bond-breaking step CH₃OH* → CH₃O* + hydrogen adatom on molybdenum (321) with a preadsorbed CO density of 9.0 nm⁻², cell cross-section 1.11 nm^2
functional: r2SCAN+rVV10//rev-vdW-DF2
remark: the same calculation in rev-vdW-DF2 missed its lab check on clean surfaces' barriers; the layer has a lower arrangement that the search missed; the layer rearranges into a higher form than its reference, and a lower one may exist; the search may have missed a lower arrangement of the layer; any barrier to entering the layer is left out
energy of the transition state relative to the gas-phase reactant: -0.38 eV

monoclinic HfO₂ (P2₁/c, no. 14), selenium at the oxygen position, threefold-coordinated O site, neutral, Se relaxed away from the lattice site, 1×10²⁰ defects/cm³, T = 300 K, relaxation-time approximation
functional: PBEsol (partly with r2SCAN force constants) + T-matrix and Boltzmann transport
remark: the same calculation in r2SCAN missed its lab check; the host's anharmonic force constants fit less well than usual
phonon frequency (below which 50% of the heat is carried): 2.0 THz
phonon mean free path (below which 50% of the heat is carried): 40 nm

Zn diffusion along the Rh(111)/Ti-terminated TiN(111) coincidence interface, 16:13 surface unit cells, twist angle 13.9°, in-plane strain in TiN of -0.4% and -0.4%
functional: PBEsol
remark: the same calculation in r2SCAN missed its lab check; an idealized interface; metastable, as the host can rebuild around the defect
migration barrier of the pair of substitutional Zn and a vacancy on Rh sites (along [-101]): 1.95 eV
migration barrier of the pair of substitutional Zn and a vacancy on Rh sites (along [1-21]): 1.95 eV

non-polar orthorhombic (Pbcn) HfO2 with uncompensated vacancies on 3.12% of the O sites, clamped to the polar phase's (001) plane at -2% biaxial strain, in its own lowest orientation, Hf32O62 cell
functional: LDA
remark: not checked against measurements
shortest edge of the pseudocubic cell: 4.874 Å
middle edge of the pseudocubic cell: 5.079 Å
longest edge of the pseudocubic cell: 5.619 Å

4H-SiC (P6₃mc, no. 186), vanadium at the silicon position complexed with sulfur at the carbon position, 4H polytype, charge +2, spin 1/2, on the quasi-cubic site of C and the quasi-cubic site of Si, about Cs symmetry, nucleus: Si with 4 C at 1.87 to 1.90 Å, 3.19 Å from the atom with the most spin, mean of 2 alike
functional: r2SCAN on HSE06 geometries
net spin on the atom (in its Voronoi cell): 0.003 electrons

a-InGaZnO₄ at a low density of 5.24 g/cm³, Ga atom (neighbours O at 1.83, 1.89, 1.97, 1.99 and 2.02 Å; nearest metal Ga at 2.81 Å; 6.76 Å from the defect) at an O vacancy holding one H (charge 0; as H on metal; the missing O was bonded to 2 Ga and 1 Zn; nearest metals Zn at 1.8 Å, Ga at 2.0 Å, Ga at 2.8 Å, Ga at 3.7 Å and Ga at 4.0 Å)
functional: HSE06 on r2SCAN geometries
remark: not checked against measurements; a learned potential made the glass; this method's Ga and In couplings were 30 to 70% too small in two measured radicals; the isotropic part lacks core polarization; this form is never the stable one in HSE06
isotropic ⁶⁹Ga hyperfine coupling: 56.6 MHz
principal ⁶⁹Ga hyperfine value (smallest in size): 54.4 MHz
principal ⁶⁹Ga hyperfine value (middle in size): 55.0 MHz
principal ⁶⁹Ga hyperfine value (largest in size): 60.4 MHz

Ru (P6₃/mmc, no. 194), Cl-O complex (off-center substitutional Cl at the Ru site, interstitial O), 96-site supercell, Cl–O distance 2.18 Å, no shared host neighbors, Cl coordinated by 3 Ru and O by 3 Ru
functional: RPBE on rescaled r2SCAN geometries
remark: not checked against measurements; may include binding to the vacancy beside Cl; the interaction reaches far, so further shells and periodic images may matter
binding energy (positive if they attract): 1.404 eV

amorphous ternary oxide containing gallium and zinc in a mole ratio of 5 to 1, O atom (bonded to 2 Ga and 2 Zn; 3.89 Å from the defect) at an O vacancy with one H 2.0 Å away (charge -1; as H on metal; the missing O was bonded to 3 Ga; the metals nearest to the vacant site are Ga at 1.2 Å, Ga at 1.5 Å, Ga at 2.9 Å, Ga at 3.3 Å and Ga at 3.5 Å)
functional: r²SCAN
remark: not checked against measurements; a learned potential made the glass; metals trap two of the electrons; includes a lasting rearrangement of the glass; without the cell's charged background, about 0.2 eV higher per unit of positive charge; with the core hole its sign may differ
initial-state O 1s binding-energy shift (relative to its element's mean in the defect-free film): -0.58 eV
initial-state O 1s binding-energy shift (relative to the same atom without the defect): -0.13 eV

α-cristobalite SiO2(101) with 4.9 single silanols per nm², band of the O-H stretch of weakly hydrogen-bonded OH bonded to Si (the lower in wavenumber of 2 such; one mode per cell) at the reacting site before the step O-SiMe3* + ZrCl4 → O-ZrCl3* + SiMe3Cl (earlier: SiMe3(NMe2) binds at O-H and loses NMe2 as HNMe2), 1.6 nm² cell
functional: r2SCAN+rVV10
remark: such values missed their lab check in r2SCAN+rVV10; rough for a hydrogen-bonded group
anharmonic wavenumber (Morse estimate): 3499 cm-1

elementary step *AlCl + *H → *Al + *HCl over Rh(100)
functional: r2SCAN+rVV10//rev-vdW-DF2
remark: the same calculation in rev-vdW-DF2 missed its lab check; freeing the products takes more than this barrier; only an estimate, as no saddle converged; a reactant or product has no intact minimum
activation barrier from the separately adsorbed reactants: 2.04 eV

bare α-Al2O3(0001), one impact of a neutral 25 eV Ar atom, incident along the normal, on a line that passes 0.74 Å from O 0.1 Å below the top and 1.36 Å from Al at the top, slab at 0 K
functional: r2SCAN molecular dynamics
remark: the total energy wasn't well conserved; one trajectory, not a mean
greatest recoil energy of any of the slab's Al atoms: 2.10 eV
greatest recoil energy of any of the slab's O atoms: 4.80 eV

the reaction AlCpI2* → AlCpI* + I* on Al/Cu-terminated η2-CuAl(001) (axes b < c < a)
functional: r2SCAN+rVV10//rev-vdW-DF2
remark: this method puts whole depositions too far uphill; an adsorbate's ring lies on the surface, and has nearly left its metal; an adsorbate has partly split
reaction energy (each species adsorbed separately): 0.35 eV

bond scission in Mo(HBr)NBr₂* to give MoNBr₂* and HBr* on a β-Mo₂N(001) slab terminated by Mo and N atoms
functional: harmonic transition-state theory on r2SCAN+rVV10//rev-vdW-DF2
remark: the same calculation in rev-vdW-DF2 missed its lab check on barriers; the saddle has no imaginary mode on a rigid slab
log10 of the backward rate constant in s⁻¹ (300 °C, per site at unit coverages): 11.9

short-circuited metal-insulator-metal stack (metal: Mo(110), insulator: wurtzite Al₀.₆₇Sc₀.₃₃N(0001)), 8 cation planes thick, ordered alloy with zigzag chains of the rarer cation, bcc Mo strained to fit the film, abrupt single-domain model, with Nb in place of the metal of the electrode's first plane at its top interface, polarized away from the top interface
functional: r2SCAN+rVV10
remark: the same calculation in HSE06 missed its lab check
electron barrier (interface that the polarization points away from): 0.68 eV
electron barrier (interface that the polarization points toward): 1.46 eV
hole barrier (interface that the polarization points away from): 2.68 eV
hole barrier (interface that the polarization points toward): 1.90 eV

β-Si3N4 (P63/m), interstitial Ta, net spin 2 μB at charge +3 and 3 μB at charge +2
functional: HSE06
mass-weighted displacement ΔQ between the charge states (+3/+2): 0.64 amu^½ Å
largest displacement of an atom between the charge states (+3/+2): 0.05 Å

zinc-blende SiGe (F4̄3m, no. 216), rhenium at the silicon position, ordered alloy, ground-state structure in each charge state
functional: HSE06
remark: not checked against measurements
relaxation volume (charge +1, Fermi level at the valence band top): 4.8 Å³
relaxation volume (charge +1, Fermi level at the conduction band bottom): 2.0 Å³
slope of the formation energy with tensile biaxial strain in the (001) plane (charge +1, Fermi level at the valence band top): -33 meV/%
slope of the formation energy with tensile strain under uniaxial stress along [110] (charge +1, Fermi level at the valence band top): -16 meV/%

(001)-oriented polar orthorhombic ZrO₂ (space group Pca2_1) between short-circuited titanium-terminated TiN(111) electrodes, 8 cation planes thick, rock-salt TiN strained to fit the film, abrupt single-domain model, polarization counted from cubic fluorite, with 1/2 O removed and 1/2 F added for each outermost cation at its top interface, at the bottom electrode
functional: TASK on r2SCAN+rVV10 geometries
remark: the same calculation in r2SCAN+rVV10 missed its lab check; a band edge is near the Fermi level in r2SCAN+rVV10, so carriers may spill into the film; electrons in the film probably pin an interface's barrier; includes any change in the interface's bonding
change in the electron barrier on polarization switching (pointing away from the electrode minus toward it): 0.90 eV

Ti(OiPr)4 adsorbed on bare TiN(111), ending in Ti, non-dissociative adsorption, θ = 0.68 nm⁻²
functional: rev-vdW-DF2
remark: the same calculation in r2SCAN+rVV10 missed its lab check; may include a change of the slab's magnetic state; at best metastable, as a reacted form is lower in r2SCAN+rVV10
adsorption energy (negative if bound): -4.12 eV

Sc–O bond cleavage by HCl in the scandium silicate cluster model Sc(OH)₂(H₂O)-OSi(OH)₃ in aqueous solution, 3 additional explicit water molecules, 1 M preassociated etchant, incoming ligand binds to the metal first
functional: ωB97M-V/SMD//B3LYP-D4
remark: this method missed its lab check; the metal has fewer neighbors than in many solids, so may react far more easily than its film; the metal may hold too few waters; ωB97M-V's barriers on metals are below measured ones; forms with a further bridge, which can be much lower, were left out
Gibbs energy barrier at 25 °C (largest rise from the reactants or any minimum reached first): 59.7 kJ/mol
log10 of the Eyring rate per bond in s⁻¹ (25 °C, 1 mol/L of preassociated etchant): 2.3

reactant complex of the gas-phase ligand exchange CuCl + Si(CH3)3(N(CH3)2) → Cu(N(CH3)2) + SiCl(CH3)3, singlet state
functional: ωB97X-D3(BJ)
Cu-Cl distance (bond that the reaction breaks): 2.09 Å
Cu-Cl Mayer bond order (bond that the reaction breaks): 0.98
Si-N distance (bond that the reaction breaks): 1.80 Å
Si-N Mayer bond order (bond that the reaction breaks): 0.81
Cu-N distance (bond that the reaction forms): 1.96 Å
Cu-N Mayer bond order (bond that the reaction forms): 0.50

coherently strained Si₀.₇₅Ge₀.₂₅ on (001) silicon, Si atom (bonded to 3 Si at 2.35 to 2.40 Å; 2.1 Å from the defect's centre; 7.6 Å into the Si from the other interface) at a Si vacancy (charge -1; spin moment 1 μB; 7.5 Å into the Si from the interface) in a stack
functional: HSE06 ΔSCF
remark: atoms' shifts narrowly missed their lab check; one small model of the interface; the mean of any spin-split line; includes a move of the unpaired electrons, which photoemission may not show; the frozen core made Si's shifts 12% too large in test molecules
core-level Si 2p binding-energy shift (relative to the same atom without the defect): -1.00 eV

bare AlN(10-10), F atom (in BF2; bonded to B, and to Al of the surface) of reacted BF3 (split into BF2 (on Al and N) and F (on Al)), coverage 1.08 per nm²
functional: HSE06 ΔSCF on r2SCAN+rVV10 geometries
remark: its lab check passed, but had no case like this; other products may be lower
core-level F 1s binding energy (from the vacuum level of the adsorbate-free surface, calibrated to one measured line): 693.21 eV

an O dangling bond (backed by two Hf) with added H near the interface of amorphous HfO2 on monolayer MoS2, 1.2 Å into the amorphous HfO2 from interface 2
functional: r2SCAN+rVV10
remark: one site in one model; this method missed its lab check
O-H bond length (charge state 0): 0.965 Å
harmonic O-H stretch wavenumber (charge state 0): 3749 cm-1
anharmonic O-H stretch wavenumber (charge state 0): 3570 cm-1
harmonic O-D stretch wavenumber (charge state 0): 2729 cm-1
anharmonic O-D stretch wavenumber (charge state 0): 2634 cm-1

gaseous CoCp(C2Me2), name: (2-butyne)(cyclopentadienyl)cobalt
functional: ωB97M-V without VV10//ωB97X-D3(BJ)
remark: a ground state's spin is unsure
dipole moment: 1.94 D

clean Si(111)-2×2 with adatoms, reaction SiF4(g) → SiF3* + F* (dissociative adsorption; SiF3 goes to the Si rest atom and F to the Si adatom) at an adatom and the nearest rest atom (bare Si and bare Si), 1.54 nm² cell
functional: HSE06-D3(BJ)//r2SCAN+rVV10
remark: r2SCAN+rVV10 missed its lab check on barriers
activation barrier (from the adsorbed state): 0.28 eV
transition-state energy (relative to the separated reactants): -0.03 eV
reverse barrier: 1.89 eV
overall barrier (largest rise from any state to a later one): 0.28 eV

amorphous phase of In-Ga-Zn-O with 2:3:1 cation stoichiometry, O atom (neighbours Ga at 1.96 Å (which has 5 O), Zn at 2.06 Å (5 O), In at 2.11 Å (5 O), In at 2.32 Å (5 O); 2.42 Å from the defect) at an O vacancy (charge +2; the missing O was bonded to 2 In, 1 Ga and 1 Zn; nearest metals In at 2.1 Å, Ga at 2.2 Å, In at 2.3 Å, Zn at 2.6 Å and In at 3.2 Å)
functional: LAK ΔSCF on r2SCAN geometries
remark: not checked against measurements; a learned potential made the glass; without the cell's charged background, about 0.2 eV higher per unit of positive charge
core-level O 1s binding-energy shift (relative to its element's mean in the defect-free film): 0.57 eV

amorphous Ga-Zn oxide (Ga:Zn = 1:1), O atom (bonded to 2 Ga and 1 Zn; 2.96 Å from the defect) at an O vacancy with one H 2.4 Å away (charge -1; as H on metal; the missing O was bonded to 1 Ga and 2 Zn; the metals nearest to the vacant site are Ga at 1.4 Å, Zn at 1.6 Å, Zn at 1.7 Å, Ga at 3.3 Å and Ga at 3.4 Å)
functional: r²SCAN
remark: not checked against measurements; a learned potential made the glass; metals trap two of the electrons; without the cell's charged background, about 0.2 eV higher per unit of positive charge; with the core hole its sign may differ
initial-state O 1s binding-energy shift (relative to its element's mean in the defect-free film): 0.40 eV
initial-state O 1s binding-energy shift (relative to the same atom without the defect): -0.11 eV

the reaction SiHCl3* → SiHCl2* + Cl* on Co/Si-terminated CoSi(100) precovered with 8.5 Cl per nm², 1.17 nm² cell
functional: harmonic transition-state theory on optB88-vdW//rev-vdW-DF2
remark: the same calculation in rev-vdW-DF2 missed its lab check on clean surfaces' barriers; the saddle has no imaginary mode on a rigid slab; the layer rearranges into a higher form than its reference, and a lower one may exist; any barrier to entering the layer is left out
log10 of the reaction probability per collision from the gas (300 °C, if the layer doesn't block it): -28.4

N_O with added H near the a-Al₂O₃/a-InGaZnO₄ interface, within non-crystalline Al₂O₃, 2.7 Å from interface no. 1
functional: TASK
remark: one site in one model; one charge is only metastable; the glass itself may hold the carrier; the passivant doesn't stay bonded at the defect; includes a wider rearrangement of the stack; the same calculation in HSE06 missed its lab check
transition level above valence band of amorphous InGaZnO4 (+2/+1): 0.18 eV

hydrogenated amorphous silicon carbide (SiC:H) with 42% H (modelled as Si40C44H60), reaction Si-C + CH3OH → Si-OCH3 + H-C of one molecule with one Si-C bond, at one 1.86 Å bond picked as typical, with the attacked Si bonded to 1 H and 3 C, and the leaving C to 4 Si at angles of 95°, 104° and 109° to the bond
functional: r2SCAN+rVV10
remark: not checked against measurements; the glass is a bond-switching model
energy of the molecule beside the bond before it reacts (relative to the free gas and the empty glass): 0.42 eV

ScAl (Pm3̄m, no. 221), vacancy-mediated scandium self-diffusion, self-diffusion, rich conditions limited only by precipitation of the pure elements or spontaneous vacancies, not by secondary compounds
functional: RPBE on r2SCAN geometries
remark: the same calculation in r2SCAN missed its lab check; the whole cell distorts, so it may depend on the cell's size; an upper bound; diffusion in real samples may be far faster
activation energy of diffusion with equilibrium vacancies (Sc-rich): 2.33 eV
activation energy of diffusion with equilibrium vacancies (Al-rich): 1.47 eV

monoclinic Ga₂O₃, oxygen-site vacancy complexed with beryllium at the gallium position, charge 0, spin 1/2, on the Ga site with 4 O at a mean 1.84 Å and the O site with 3 Ga at a mean 1.91 Å, about Cs symmetry, nucleus: O with 4 Ga at 1.88 to 2.07 Å, 2.06 Å from the atom with the most spin
functional: HSE06
remark: this charge is never the stable one
principal ¹⁷O hyperfine value (smallest in size): -134 MHz
principal ¹⁷O hyperfine value (middle in size): -135 MHz
principal ¹⁷O hyperfine value (largest in size): -163 MHz
core-polarization part of the isotropic ¹⁷O hyperfine coupling: 4.81 MHz